## Mg3ZnO4 (space group Pm-3m)
HSE06 hybrid DFT results
total magnetic moment per atom: 0.00 μB per atom

## HfZr5BN5 (space group C2/m), spin polarization neglected
r2SCAN meta-GGA results
mean atomic volume: 12.4 Å³ per atom

## Eu2H5 (space group I41/amd)
r2SCAN meta-GGA results
total magnetic moment per atom: 1.86 μB per atom

## ThNi2Zn9 (space group I41/amd)
r2SCAN meta-GGA results
mean atomic volume: 14.7 Å³ per atom

## (100)-oriented FeRh6Al3 surface (space group P21/m)
r2SCAN meta-GGA results
surface energy γ: 2.33 J/m2

## Y7Al24NbO48 (space group P1)
HSE06 hybrid DFT results
theoretical energy band gap: 2.81 eV

## AgCuI2 (space group I-42d)
HSE06 hybrid DFT results
theoretical energy band gap: 2.41 eV

## Ti4Hg2N (space group Fd-3m), (100) surface
DFT (PBEsol) results
surface energy γ: 1.45 J/m2

## GeSiS4 (space group I-4), substitutional boron impurity at the silicon site
the study of a defect (r²SCAN, against HSE06's band edges) results
dopant defect formation energy with E_F at the centre of the gap: 0.60 eV

## Sn8Ge7WF48 (space group Fmmm)
r²SCAN0 results
theoretical energy band gap: 3.52 eV

## Ba2CaO3 (space group P-3m1)
rev-vdW-DF2 results
mean atomic volume: 18.5 Å³ per atom

## O3-sodium ferrite
a search for hops corrected in HSE06 (with a learned potential, which alone relaxed some or all structures) results
activation energy for oxygen migration by the vacancy mechanism along the most favourable path, calculated with HSE06: 1.20 eV

## Mg2HgZnS4 (space group I-42m), neutral S vacancy
r2SCAN meta-GGA results
change in net magnetic moment per vacancy: 0.00 μ_B

## TaMo2 (space group I4/mmm)
r2SCAN meta-GGA results
total magnetic moment per atom: 0.00 μB per atom

## TbCdSn2 (space group P4/mmm)
r²SCAN, with the LDA for the positron results
defect-free positron lifetime τ_bulk: 177 ps

## LiSr2MgSn2 (space group P21/c)
r2SCAN meta-GGA results
E_f: -0.64 eV/atom

## HoNiSb2 (space group P4/nmm)
r2SCAN meta-GGA results
remark: 4f moments left out
total magnetic moment per atom: 0.00 μB per atom

## (10-10)-oriented Nb2IrAl3 surface (space group P63/mmc)
r2SCAN meta-GGA results
surface energy γ: 1.92 J/m2

## Mn2VGe (space group Fm-3m)
r2SCAN meta-GGA results
modulus of rigidity (G): 46 GPa
tensile modulus: 121 GPa

## (221)-oriented Pd3Zn surface (space group Pm-3m)
r2SCAN meta-GGA results
work function Φ: 4.78 eV

## MgCd3S4 (space group P-43m)
r2SCAN meta-GGA results
calculated density: 4.12 g/cc
formation energy ΔE_cp relative to the most competing phases: 11 meV atom⁻¹
cohesive energy E_c: 3.11 eV/atom

## YPt5 (space group P6/mmm), (11-21) surface
r2SCAN meta-GGA results
surface energy γ: 1.62 J/m2

## BN (boron nitride) (space group Fmm2)
r²SCAN+D4 results
min ω_opt(Γ): 773 1/cm
maximum zone-center phonon frequency with LO-TO splitting: 1624 1/cm
out-of-plane static dielectric constant: 2.97

## HfZr (space group P-6m2), face: (1 1 0)
r2SCAN meta-GGA results
(110) surface energy (lowest-energy termination): 1.93 J/m2
(110) work function for the energetically most favorable termination: 4.26 eV